Computed values

We ran PBEsol on Sr2HfPtO6 [C2/m] (remark: doubtful) and found that its electron effective mass is 0.48 mₑ.
We ran SCAN+rVV10 on KRbLiVTe4 [I-4] and found that its electron effective mass is 1.32 mₑ.
We ran HLE16 on CsBa2TaO5 [Immm] (remark: doubtful) and found that its electron effective mass is 1.32 mₑ.
When K2Na2SeTe [P4mm] is calculated with r2SCAN+D3(BJ), the electron effective mass is 0.26 mₑ.
When KB3S5 [P1] is calculated with BEEF-vdW, the electron effective mass is 1.20 mₑ.
We ran PBEsol on OsSi4Sb4 [P1] (remark: doubtful) and found that its electron effective mass is 0.23 mₑ.
When Cd2HgZn3S6 [P3m1] is calculated with PBEsol, the electron effective mass is 0.12 mₑ.
We ran r2SCAN on YSbO3 [R3m] and found that its electron effective mass is 0.68 mₑ.
We ran HISS on Fr2MoOI5 [I4mm] (remark: not the ground state) and found that its electron effective mass is 1.21 mₑ.
When PbCdSe2 [Pmc2_1] is calculated with PBEsol, the electron effective mass is 0.45 mₑ.
When HgZn2Se3 [Cc] is calculated with PBEsol, the electron effective mass is 0.04 mₑ.
When Mg3BeS4 [R-3m] is calculated with optPBE-vdW, the electron effective mass is 0.38 mₑ.
We ran PBEsol on K2FCl [R-3m] and found that its electron effective mass is 0.49 mₑ.
We ran LDA (VWN) on RbCl2F [P4/mmm] and found that its electron effective mass is 0.56 mₑ.
We ran PBEsol on AgLiZnTe2 [P3m1] and found that its electron effective mass is 0.07 mₑ.
When CsKPdCl4 [Pmmm] is calculated with r2SCAN (remark: doubtful), the electron effective mass is 1.36 mₑ.
When HfThI8 [I-4m2] is calculated with EV93, the electron effective mass is 1.18 mₑ.
We ran optB86b-vdW on Cs2TeBr4I2 [C2/m] (remark: doubtful) and found that its electron effective mass is 0.38 mₑ.
We ran MGGAC on SnC2N2Te2 [P-1] and found that its electron effective mass is 1.05 mₑ.
We ran HISS+SOC on Cd3InGa2Sb3S3 [Cm] and found that its electron effective mass is 0.14 mₑ.
We ran HISS+SOC on Ga5Al2SbAs6 [R3m] and found that its electron effective mass is 0.09 mₑ.
When Pb3Bi2Te6 [R-3m] is calculated with rVV10, the electron effective mass is 0.14 mₑ.
We ran GAM on Pb2SeS [C2/m] (remark: doubtful) and found that its electron effective mass is 0.18 mₑ.
We ran vdW-DF on Cs3La3Te5S [Cm] (remark: doubtful) and found that its electron effective mass is 0.77 mₑ.
When CsRb2KF4 [Imm2] is calculated with r2SCAN+D3(BJ), the electron effective mass is 0.58 mₑ.
We ran BLYP+D3(BJ)+SOC on RbCdIrH6 [F-43m] and found that its electron effective mass is 1.07 mₑ.
We ran SOGGA on Na2CdSe2 [P3m1] and found that its electron effective mass is 0.09 mₑ.
When BaAg2SiSe4 [I222] is calculated with r2SCAN, the electron effective mass is 0.23 mₑ.
We ran vdW-DF3-opt2 on MgNa2SnS4 [I-4] (remark: doubtful: it relaxed to a cell whose proportions differ from the given one's by over 8%) and found that its electron effective mass is 0.34 mₑ.
When ZrTiSn2C4 [P3m1] is calculated with PBEsol, the electron effective mass is 0.48 mₑ.
We ran PBEsol on Au3TaSe4 [P-43m] (remark: doubtful: two programs disagree under PBEsol) and found that its electron effective mass is 0.17 mₑ.
We ran PBEsol on NaPbTlBr6 [P312] and found that its electron effective mass is 0.63 mₑ.